According to r2SCAN+rVV10, a neutral Mg vacancy in MgMn2Cl6 (space group C2/m) (36-atom cell) (remark: not the ground state) has an average nearest-neighbor outward relaxation at the defect site of 0.119 Å and a maximum host-atom displacement Δr_max of 0.294 Å.
At the r2SCAN meta-GGA level, a neutral Ta vacancy (site 2 of 3) in Ta5Ru6Pt (space group C2/m) (24-atom cell) shows an average nearest-neighbor outward relaxation at the defect site of 0.021 Å and a maximum host-atom displacement Δr_max of 0.085 Å.
At the r2SCAN meta-GGA level, a neutral platinum-on-tin antisite defect in Pt₆AgSn (space group P4/mmm) (simulation box of 32 atoms) shows an average nearest-neighbor outward relaxation at the defect site of -0.015 Å and a maximum host-atom displacement Δr_max of 0.017 Å.
According to DFT (PBEsol), a neutral vacant carbon site in CrCo₂GaC (space group P4/mmm) (simulation box of 30 atoms) has an average nearest-neighbor outward relaxation at the defect site of -0.077 Å and a maximum host-atom displacement Δr_max of 0.150 Å.
At the r2SCAN meta-GGA level, a neutral vacant nitrogen site (next to 6 Mo) in TiMo₃C₂N₂ (space group P3m1) (simulation box of 32 atoms) shows an average nearest-neighbor outward relaxation at the defect site of 0.039 Å and a maximum host-atom displacement Δr_max of 0.070 Å.
At the r2SCAN meta-GGA level, a neutral Al-on-In antisite (site 4 of 4) in In2AlPSb2 (space group P3m1) (48-atom cell) shows an average nearest-neighbor outward relaxation at the defect site of -0.129 Å and a maximum host-atom displacement Δr_max of 0.138 Å.
According to DFT (PBEsol), a neutral copper-on-gold antisite defect in GdAuCu₄ (space group F-43m) (simulation box of 24 atoms) has an average nearest-neighbor outward relaxation at the defect site of -0.018 Å and a maximum host-atom displacement Δr_max of 0.020 Å.
At the r2SCAN meta-GGA level, a neutral Pt vacancy in PtSnS (space group Pca21) (24-atom cell) shows an average nearest-neighbor outward relaxation at the defect site of 0.012 Å and a maximum host-atom displacement Δr_max of 0.111 Å.
According to r2SCAN meta-GGA, a neutral P-on-As antisite (next to 2 Nb and 4 Ta) in TaNbAsP (space group P1) (24-atom cell) has an average nearest-neighbor outward relaxation at the defect site of -0.044 Å and a maximum host-atom displacement Δr_max of 0.048 Å.
At the r2SCAN meta-GGA level, a neutral vacant zirconium site in Ba₂ZrPdO₆ (space group Fm-3m) (simulation box of 40 atoms) shows an average nearest-neighbor outward relaxation at the defect site of 0.113 Å and a maximum host-atom displacement Δr_max of 0.113 Å.
According to r2SCAN meta-GGA, a neutral vacant phosphorus site in Nb₂CP (space group P6₃/mmc) (simulation box of 32 atoms) has an average nearest-neighbor outward relaxation at the defect site of 0.041 Å and a maximum host-atom displacement Δr_max of 0.052 Å.
At the r2SCAN meta-GGA level, a neutral vacant phosphorus site in Al₅NP₄ (space group I-4) (simulation box of 30 atoms) shows an average nearest-neighbor outward relaxation at the defect site of -0.168 Å and a maximum host-atom displacement Δr_max of 0.447 Å.
According to r2SCAN meta-GGA, a neutral indium-on-phosphorus antisite defect (site 1 of 3) in In₅AlP₄Sb₂ (space group Pmm2) (simulation box of 24 atoms) has an average nearest-neighbor outward relaxation at the defect site of 0.175 Å and a maximum host-atom displacement Δr_max of 0.306 Å.
At the DFT (PBEsol) level, a neutral Rb vacancy in RbKBrI (space group P4/mmm) (32-atom cell) shows an average nearest-neighbor outward relaxation at the defect site of 0.075 Å and a maximum host-atom displacement Δr_max of 0.146 Å.
At the r2SCAN meta-GGA level, a neutral vacant cobalt site in Ca₃CoRhO₆ (space group R-3c) (simulation box of 44 atoms) shows an average nearest-neighbor outward relaxation at the defect site of 0.217 Å and a maximum host-atom displacement Δr_max of 0.241 Å.
According to r2SCAN meta-GGA, a neutral S-on-Cu antisite in Cu3PS4 (space group P-43m) (32-atom cell) has an average nearest-neighbor outward relaxation at the defect site of 0.191 Å and a maximum host-atom displacement Δr_max of 0.932 Å.